DFT results

| formula | space group | functional | result |
|---|---|---|---|
| Y₄Bi₃ | I4̄3d, No. 220 | r²SCAN+rVV10 | rigidity modulus 31 GPa; E 80 GPa |
| YVO2(SeO3)2 | P21/c | r²SCAN's bands fitted to HSE06's (with spin-orbit coupling) | energy gap Eg of the band structure used, at the HSE06+SOC level 4.15 eV |